Computed values

Crystal  Space group  Theory  Result  experiment
chalcopyrite ZnSiP2  I-42d  revPBE  electronic permittivity 10.4  electronic permittivity = 9.68 (along c, 300 K, infrared reflectivity)
cubic niobium(III) nitride  -  MS2  lattice constant a 4.397 Å  a = 4.38 Å (B1 (rock-salt))